GeVSe3 (space group #2); r²SCAN+rVV10; DOS effective mass m*_DOS (holes) 11 m0; effective density of states in the valence band at 300 K 9e+20 cm⁻³; VB1–VB2 splitting in the spin channel of the VBM 0.01 eV
Ag2MgP2S6 (space group #15); r²SCAN+rVV10; DOS effective mass m*_DOS (holes) 2.3 m0; effective density of states in the valence band at 300 K 9e+19 cm⁻³; ΔE(VB1–VB2) 0.00 eV
C7H6NNaO3S2 (space group #19); r²SCAN+rVV10; DOS effective mass m*_DOS (holes) 15 m0; effective density of states in the valence band at 300 K 1.5e+21 cm⁻³; ΔE(VB1–VB2) 0.00 eV
PtO2(O2) (space group #12); r²SCAN+rVV10; DOS effective mass m*_DOS (holes) 16 m0; effective density of states in the valence band at 300 K 1.6e+21 cm⁻³; VB1–VB2 splitting in the spin channel of the VBM 0.19 eV
magnesium molybdenum fluoride (MgMoF6) (space group #12); r²SCAN+U+rVV10; DOS effective mass m*_DOS (holes) 15 m0; effective density of states in the valence band at 300 K 1.5e+21 cm⁻³; VB1–VB2 splitting in the spin channel of the VBM 0.24 eV
strontium calcium iodide (SrCa2I6) (space group #12); r²SCAN+rVV10; DOS effective mass m*_DOS (holes) 1.2 m0; effective density of states in the valence band at 300 K 3.3e+19 cm⁻³; ΔE(VB1–VB2) 0.17 eV
CuTeSeCl (space group #14); r²SCAN+rVV10; DOS effective mass m*_DOS (holes) 3.8 m0; effective density of states in the valence band at 300 K 1.9e+20 cm⁻³; ΔE(VB1–VB2) 0.00 eV
Pb4Sb6S13 (space group #12); r²SCAN+rVV10; DOS effective mass m*_DOS (holes) 2.1 m0; effective density of states in the valence band at 300 K 7.4e+19 cm⁻³; ΔE(VB1–VB2) 0.03 eV
mercury zinc fluoride (Hg2ZnF8) (space group #2); r²SCAN+rVV10; DOS effective mass m*_DOS (holes) 7.6 m0; effective density of states in the valence band at 300 K 5.2e+20 cm⁻³; VB1–VB2 splitting in the spin channel of the VBM 0.11 eV
ordered VBr0.5Cl1.5 (space group #12); r²SCAN+U+rVV10; DOS effective mass m*_DOS (holes) 8.2 m0; effective density of states in the valence band at 300 K 5.9e+20 cm⁻³; VB1–VB2 splitting in the spin channel of the VBM 0.02 eV
barium cadmium tin fluoride (BaCdSn2F8) (space group #10); r²SCAN+rVV10; DOS effective mass m*_DOS (holes) 4.7 m0; effective density of states in the valence band at 300 K 2.5e+20 cm⁻³; ΔE(VB1–VB2) 1.10 eV
LuTeBr (space group Pmmn); r²SCAN+rVV10; DOS effective mass m*_DOS (holes) 0.96 m0; effective density of states in the valence band at 300 K 2.4e+19 cm⁻³; ΔE(VB1–VB2) 0.63 eV
GeS (space group Cmcm); r²SCAN+rVV10; DOS effective mass m*_DOS (holes) 0.28 m0; effective density of states in the valence band at 300 K 3.8e+18 cm⁻³; ΔE(VB1–VB2) 1.01 eV
platinum diselenide (space group #61); r²SCAN+rVV10; DOS effective mass m*_DOS (holes) 1.6 m0; effective density of states in the valence band at 300 K 5.1e+19 cm⁻³; ΔE(VB1–VB2) 0.37 eV
magnesium vanadium bromide (Mg2VBr6) (space group #12); r²SCAN+U+rVV10; DOS effective mass m*_DOS (holes) 15 m0; effective density of states in the valence band at 300 K 1.5e+21 cm⁻³; VB1–VB2 splitting in the spin channel of the VBM 0.00 eV
lead tin bromide (PbSnBr4) (space group #10); r²SCAN+rVV10; DOS effective mass m*_DOS (holes) 2.2 m0; effective density of states in the valence band at 300 K 8.4e+19 cm⁻³; ΔE(VB1–VB2) 0.60 eV
sodium gold bromide (NaAuBr4) (space group #14); r²SCAN+rVV10; DOS effective mass m*_DOS (holes) 4.0 m0; effective density of states in the valence band at 300 K 2e+20 cm⁻³; ΔE(VB1–VB2) 0.00 eV
UTe2Cl2 (space group #12); r²SCAN+rVV10; DOS effective mass m*_DOS (holes) 3.4 m0; effective density of states in the valence band at 300 K 1.5e+20 cm⁻³; VB1–VB2 splitting in the spin channel of the VBM 0.20 eV
NaVO2(IO3)2·H2O (space group #4); r²SCAN+rVV10; DOS effective mass m*_DOS (holes) 8.8 m0; effective density of states in the valence band at 300 K 6.6e+20 cm⁻³; ΔE(VB1–VB2) 0.04 eV
KHSO5·H2O (space group #15); r²SCAN+rVV10; DOS effective mass m*_DOS (holes) 16 m0; effective density of states in the valence band at 300 K 1.6e+21 cm⁻³; ΔE(VB1–VB2) 0.00 eV
BiCmBr6 (space group #5); r²SCAN+rVV10; DOS effective mass m*_DOS (holes) 3.7 m0; effective density of states in the valence band at 300 K 1.8e+20 cm⁻³; VB1–VB2 splitting in the spin channel of the VBM 0.03 eV; ΔE to VB top of opposite spin 0.10 eV
SrZrBr6 (space group C2/m); r²SCAN+rVV10; DOS effective mass m*_DOS (holes) 7.1 m0; effective density of states in the valence band at 300 K 4.8e+20 cm⁻³; ΔE(VB1–VB2) 0.00 eV
copper mercury indium sulfide (Cu2HgIn2S5) (space group #8); HSE06 + spin-orbit coupling; DOS effective mass m*_DOS (holes) 1.6 m0; effective density of states in the valence band at 300 K 5.1e+19 cm⁻³
CrBrF6 (space group #4); r²SCAN+rVV10; DOS effective mass m*_DOS (holes) 17 m0; effective density of states in the valence band at 300 K 1.7e+21 cm⁻³; VB1–VB2 splitting in the spin channel of the VBM 0.02 eV